PBE0 gives a Ca$_\text{Hf}$-H$_\text{i}$ pair in m-hafnia (remark: the host may rearrange around Ca_Hf–H_i(+1); the host may rearrange around Ca_Hf(0)) a binding energy (positive if they attract) (Ca_Hf(0) + H_i(+1) → Ca_Hf–H_i(+1)) of 0.24 eV.